DFT results

DFT (r2SCAN) predicts that As2GaIn2P (space group Pm, #6) has a formation energy of -0.4 eV/atom.